compound  symmetry  method  ΔEf [eV per atom]
CoMnCSe  Pmn21  PBEsol  0.1